{"compound": "Σ21 (111) twist grain boundary in diamond-cubic C", "method": "r2SCAN", "shortest C-C distance [Å]": 1.44}